tetragonal Bi2N (space group I41/amd, No. 141) / DFT-LDA / volume 20.8 Å³ per atom